* gas-phase dissociative electron attachment e⁻ + Al(MeCp) → Al + MeCp⁻: B2GP-PLYP-D3(BJ)//ωB97X-D3(BJ) (remark: not checked against measurements) thermochemical threshold E<sub>th</sub>(0 K) 2.27 eV
* gas-phase ion-pair formation e⁻ + Hf(tBu)(OMe)3 → Hf(tBu)(OMe)2⁺ + OCH3⁻ + e⁻: ωB97M-V//ωB97X-D3(BJ) (remark: not checked against measurements) thermochemical threshold E<sub>th</sub>(0 K) 9.36 eV
* reaction NOI(g) + e⁻ → NI⁻(g, weakly bound fragment complex) + O(g): B2GP-PLYP-D3(BJ)//ωB97X-D3(BJ) (remark: not checked against measurements) thermochemical threshold E<sub>th</sub>(0 K) 3.93 eV
* the gas-phase dissociative ionization e⁻ + TaCl3(OMe) → TaCl3 + OCH3⁺ (rearranged) + 2 e⁻: ωB97M-V//ωB97X-D3(BJ) (remark: not checked against measurements; a ground state's spin is unsure; spin-contaminated) thermochemical threshold E<sub>th</sub>(0 K) 11.57 eV
* O⁺ fragment ion production via e⁻ + CoOCl<sub>2</sub> → CoCl<sub>2</sub> + O⁺ + 2e⁻ in the gas phase: CCSD(T)//ωB97X-D3(BJ) (remark: not checked against measurements; a large triples correction) thermochemical threshold E<sub>th</sub>(0 K) 15.51 eV
* gas-phase dissociative ionization e⁻ + WF6(SMe2) → WF5(SMe2) + F⁺ + 2 e⁻: B2GP-PLYP-D3(BJ)//ωB97X-D3(BJ) (remark: not checked against measurements) thermochemical threshold E<sub>th</sub>(0 K) 21.23 eV
* gas-phase electron–IrHCl collision process yielding the IrH⁺ fragment ion, a neutral Cl atom and 2 free electrons: r2SCAN-D4//ωB97X-D3(BJ) (remark: not checked against measurements) thermochemical threshold E<sub>th</sub>(0 K) 12.31 eV
* the gas-phase ion-pair formation e⁻ + Ru(CO)(PH3) → Ru(CO)⁻ + PH3⁺ + e⁻: ωB97M-V//ωB97X-D3(BJ) (remark: not checked against measurements; unsure, as CCSD(T) disagrees; a ground state's spin is unsure) thermochemical threshold E<sub>th</sub>(0 K) 10.15 eV